Computed values

We ran HSE06@PBE on a freestanding sheet of ordered Sn₀.₅Ge₀.₅Bi₂Te₄ (+0.75% in-plane uniaxial strain perpendicular to the shortest lattice vector) and found that its computed minimum direct band gap is 1.260 eV.